Simulation summary

compound, system, method, remark, energy of the molecule beside the bond before it reacts (relative to the free gas and the empty glass) [eV]
amorphous InGaZnO4, "reaction Ga-O + H2 → Ga-H + H-O of one molecule with one Ga-O bond, at one 1.84 Å bond picked for a low product, with the attacked Ga bonded to 4 O, and the leaving O to 2 Ga and 1 Zn at angles of 89° and 96° to the bond", r²SCAN on r²SCAN+rVV10 geometries, not checked against measurements; a learned potential made the glass; the search is unsure in glasses with a metal, 1.03